First-principles data

Mo2WCrO12 [Imm2, No. 44] was studied in PBEsol (remark: doubtful), where its directionally averaged hole effective mass (harmonic mean) equals 0.644 m_e.
SnSi9 [Imm2, No. 44] was studied in PBE, where its directionally averaged hole effective mass (harmonic mean) equals 0.270 m_e.
Within PBEsol, chalcopyrite NaPN2 [I-42d] (remark: doubtful) is found to have a directionally averaged hole effective mass (harmonic mean) of 1.512 m_e.
Within PBEsol, Zr3Si3N8 [P-6, No. 174] (fixed Ge3Si3N8 cell) is found to have a directionally averaged hole effective mass (harmonic mean) of 0.692 m_e.
Within MS2, ZrGeSi2O8 [C2/m, No. 12] (under 8 GPa pressure) is found to have a directionally averaged hole effective mass (harmonic mean) of 1.472 m_e.
Within r²SCAN, Li3CsS2 [P-3m1, No. 164] (+2% (0001) biaxial strain) (remark: doubtful) is found to have a directionally averaged hole effective mass (harmonic mean) of 2.656 m_e.
Within LDA, ScSbSe2Te [R3m] (remark: doubtful: the gap is so narrow that the bands may be inverted) is found to have a directionally averaged hole effective mass (harmonic mean) of 0.172 m_e.
Within PBE, Ga4AsP3 [P-43m, No. 215] (+2.4% strain along [110], no Poisson relaxation) is found to have a directionally averaged hole effective mass (harmonic mean) of 0.148 m_e, a strain energy of 5.040 meV/atom and a longitudinal stress in uniaxial tension (+) or compression (−) of 3.242 GPa.